Within r2SCAN+rVV10, a-In$_{0.46}$Ga$_{0.24}$Zn$_{0.2}$Sn$_{0.1}$O$_{1.45}$ (remark: a learned potential made the glass) is found to have a harmonic vibrational heat capacity per unit mass at 100 K of 0.183 kJ/(kg K), a harmonic vibrational heat capacity per unit mass at 150 K of 0.264 kJ/(kg K), a harmonic vibrational heat capacity per unit mass at 200 K of 0.326 kJ/(kg K), a harmonic vibrational heat capacity per unit mass at 250 K of 0.372 kJ/(kg K), a harmonic vibrational heat capacity per unit mass at room temperature of 0.405 kJ/(kg K) and a harmonic vibrational heat capacity per unit mass at 400 K of 0.447 kJ/(kg K).

a-Ge$_{7}$S$_{50}$Sb$_{31}$Se$_{12}$ was studied in r2SCAN+rVV10 (remark: a learned potential made the glass), where its harmonic vibrational heat capacity per unit mass at 500 K equals 0.354 kJ/(kg K) and its harmonic vibrational heat capacity per unit mass at 600 K equals 0.358 kJ/(kg K).